Calculations on interstitial Ar in Ta2N (space group P-31m) (most stable site, Ar next to 6 Ta and 6 N, host Ta displaced off the lattice sites) with r²SCAN yield a minimum Ar-Ta distance of 2.26 Å, a minimum Ar-N distance of 2.72 Å and an Ar offset from the closest perfect-lattice Ta position (a vacancy) of 1.50 Å.